Simulation summary

With rev-vdW-DF2, we obtain for the band of the Si-O stretch of OH bonded to Si (2 modes per cell) at the reacting site after the step Hf-O-H* + GaMe3 → Hf-O-GaMe2* + CH4 (earlier: HfCl4 binds at O-H and loses Cl as HCl, then H2O replaces the grafted group's Cl with OH, releasing HCl (three times)) on alpha-cristobalite SiO$_2$ (101) surface carrying 4.9 × 10¹⁴ single silanols/cm² (in-plane cell area of 1.6 nm²) (remark: such values missed their lab check in r2SCAN+rVV10; the product may have lower forms) an intensity-weighted band center in the harmonic approximation of 918 1/cm.